Calculated properties

r²SCAN run on Sc6Ni2Ga (Immm) finished: optical absorption per unit volume of a small spherical particle in water between 400 and 700 nm = 18 μm²/μm³, optical absorption per unit volume of a small spherical particle in water between 700 and 1350 nm = 4.9 μm²/μm³
r²SCAN run on Hf₄Pd₁₅Al (P4/mmm, #123) finished: optical absorption per unit volume of a small spherical particle in water between 400 and 700 nm = 7.5 μm²/μm³, optical absorption per unit volume of a small spherical particle in water between 700 and 1350 nm = 1.9 μm²/μm³
r²SCAN run on Y₄RuRh (C2/c, #15) finished: optical absorption per unit volume of a small spherical particle in water between 400 and 700 nm = 14 μm²/μm³, optical absorption per unit volume of a small spherical particle in water between 700 and 1350 nm = 6.2 μm²/μm³
r²SCAN run on Mg₅In (Cm, #8) finished: optical absorption per unit volume of a small spherical particle in water between 400 and 700 nm = 4.7 μm²/μm³, optical absorption per unit volume of a small spherical particle in water between 700 and 1350 nm = 1.2 μm²/μm³
r²SCAN run on TiVCAs (P6̄m2, #187) finished: optical absorption per unit volume of a small spherical particle in water between 400 and 700 nm = 14 μm²/μm³, optical absorption per unit volume of a small spherical particle in water between 700 and 1350 nm = 4.3 μm²/μm³
r²SCAN run on SrMgGa2 (Pnma) finished: optical absorption per unit volume of a small spherical particle in water between 400 and 700 nm = 16 μm²/μm³, optical absorption per unit volume of a small spherical particle in water between 700 and 1350 nm = 7.4 μm²/μm³
r²SCAN run on Rh₂Cu₂Zn₃ (R3̄m, #166) finished: optical absorption per unit volume of a small spherical particle in water between 400 and 700 nm = 21 μm²/μm³, optical absorption per unit volume of a small spherical particle in water between 700 and 1350 nm = 5.7 μm²/μm³
r²SCAN run on Zr₄Al₂CN (P3̄m1, #164) finished: optical absorption per unit volume of a small spherical particle in water between 400 and 700 nm = 15 μm²/μm³, optical absorption per unit volume of a small spherical particle in water between 700 and 1350 nm = 5.9 μm²/μm³
r²SCAN run on CrFeAs (P6̄2m, #189) finished: optical absorption per unit volume of a small spherical particle in water between 400 and 700 nm = 13 μm²/μm³, optical absorption per unit volume of a small spherical particle in water between 700 and 1350 nm = 4.8 μm²/μm³
r²SCAN run on Ca₈CuIn₂ (C2/m, #12) finished: optical absorption per unit volume of a small spherical particle in water between 400 and 700 nm = 34 μm²/μm³, optical absorption per unit volume of a small spherical particle in water between 700 and 1350 nm = 6.6 μm²/μm³
r²SCAN run on CaIrIn₆ (P4/mmm, #123) finished: optical absorption per unit volume of a small spherical particle in water between 400 and 700 nm = 13 μm²/μm³, optical absorption per unit volume of a small spherical particle in water between 700 and 1350 nm = 6.4 μm²/μm³
r²SCAN run on Y₂Rh₂Al₃ (C2/m, #12) finished: optical absorption per unit volume of a small spherical particle in water between 400 and 700 nm = 20 μm²/μm³, optical absorption per unit volume of a small spherical particle in water between 700 and 1350 nm = 5.9 μm²/μm³
r²SCAN run on HfSn₂ (Cmcm, #63) finished: optical absorption per unit volume of a small spherical particle in water between 400 and 700 nm = 10 μm²/μm³, optical absorption per unit volume of a small spherical particle in water between 700 and 1350 nm = 4.1 μm²/μm³
r²SCAN run on ScTaNi₄Al₂ (P4/mmm, #123) finished: optical absorption per unit volume of a small spherical particle in water between 400 and 700 nm = 13 μm²/μm³, optical absorption per unit volume of a small spherical particle in water between 700 and 1350 nm = 8.7 μm²/μm³
r²SCAN run on NaAgF₅ (C2/c, #15) finished: optical absorption per unit volume of a small spherical particle in water between 400 and 700 nm = 34 μm²/μm³, optical absorption per unit volume of a small spherical particle in water between 700 and 1350 nm = 2.3 μm²/μm³
r²SCAN run on Fe2IrPt (I4/mmm) finished: optical absorption per unit volume of a small spherical particle in water between 400 and 700 nm = 7.5 μm²/μm³, optical absorption per unit volume of a small spherical particle in water between 700 and 1350 nm = 2.8 μm²/μm³
r²SCAN run on IrCu₂Zn₆ (P3̄m1, #164) finished: optical absorption per unit volume of a small spherical particle in water between 400 and 700 nm = 16 μm²/μm³, optical absorption per unit volume of a small spherical particle in water between 700 and 1350 nm = 4.3 μm²/μm³
r²SCAN run on Ti2MoTc3 (P4/mmm) finished: optical absorption per unit volume of a small spherical particle in water between 400 and 700 nm = 8.1 μm²/μm³, optical absorption per unit volume of a small spherical particle in water between 700 and 1350 nm = 3.0 μm²/μm³
r²SCAN+rVV10 run on PdZr₂Te₄ (C2/m, #12) finished: optical absorption per unit volume of a small spherical particle in water between 400 and 700 nm = 15 μm²/μm³, optical absorption per unit volume of a small spherical particle in water between 700 and 1350 nm = 7.7 μm²/μm³
r²SCAN run on NpC (R-3m) finished: optical absorption per unit volume of a small spherical particle in water between 400 and 700 nm = 17 μm²/μm³, optical absorption per unit volume of a small spherical particle in water between 700 and 1350 nm = 7.5 μm²/μm³
r²SCAN run on Y₄BSe₂S (I4̄m2, #119) finished: optical absorption per unit volume of a small spherical particle in water between 400 and 700 nm = 20 μm²/μm³, optical absorption per unit volume of a small spherical particle in water between 700 and 1350 nm = 11 μm²/μm³
r²SCAN run on Ba2Ir12Si7 (P-6) finished: optical absorption per unit volume of a small spherical particle in water between 400 and 700 nm = 13 μm²/μm³, optical absorption per unit volume of a small spherical particle in water between 700 and 1350 nm = 4.1 μm²/μm³
r²SCAN run on Sr2Ca2In2N (I41/amd) finished: optical absorption per unit volume of a small spherical particle in water between 400 and 700 nm = 18 μm²/μm³, optical absorption per unit volume of a small spherical particle in water between 700 and 1350 nm = 4.0 μm²/μm³
r²SCAN run on Ba₃Au₄Ge₂ (C2/m, #12) finished: optical absorption per unit volume of a small spherical particle in water between 400 and 700 nm = 30 μm²/μm³, optical absorption per unit volume of a small spherical particle in water between 700 and 1350 nm = 5.8 μm²/μm³
r²SCAN run on CaAu₂Ga₅ (C2/m, #12) finished: optical absorption per unit volume of a small spherical particle in water between 400 and 700 nm = 11 μm²/μm³, optical absorption per unit volume of a small spherical particle in water between 700 and 1350 nm = 3.4 μm²/μm³
r²SCAN run on Co₃Ge₂ (P6̄m2, #187) finished: optical absorption per unit volume of a small spherical particle in water between 400 and 700 nm = 14 μm²/μm³, optical absorption per unit volume of a small spherical particle in water between 700 and 1350 nm = 4.9 μm²/μm³
r²SCAN run on ZrTiCu₂ (Fm3̄m, #225) finished: optical absorption per unit volume of a small spherical particle in water between 400 and 700 nm = 20 μm²/μm³, optical absorption per unit volume of a small spherical particle in water between 700 and 1350 nm = 7.2 μm²/μm³
r²SCAN run on NaPt₅Ge₂ (Immm, #71) finished: optical absorption per unit volume of a small spherical particle in water between 400 and 700 nm = 15 μm²/μm³, optical absorption per unit volume of a small spherical particle in water between 700 and 1350 nm = 5.0 μm²/μm³
r²SCAN run on Sr2RuIrIn4 (Amm2) finished: optical absorption per unit volume of a small spherical particle in water between 400 and 700 nm = 21 μm²/μm³, optical absorption per unit volume of a small spherical particle in water between 700 and 1350 nm = 6.2 μm²/μm³
r²SCAN+rVV10 run on Ba₂AlSb₂ (Ibam, #72) finished: optical absorption per unit volume of a small spherical particle in water between 400 and 700 nm = 9.0 μm²/μm³, optical absorption per unit volume of a small spherical particle in water between 700 and 1350 nm = 7.0 μm²/μm³
r²SCAN+rVV10 run on Ba2Au4BiSb3 (P-4m2) finished: optical absorption per unit volume of a small spherical particle in water between 400 and 700 nm = 16 μm²/μm³, optical absorption per unit volume of a small spherical particle in water between 700 and 1350 nm = 7.3 μm²/μm³
r²SCAN run on CaMg₂Zn₃ (P6₃/mmc, #194) finished: optical absorption per unit volume of a small spherical particle in water between 400 and 700 nm = 11 μm²/μm³, optical absorption per unit volume of a small spherical particle in water between 700 and 1350 nm = 3.0 μm²/μm³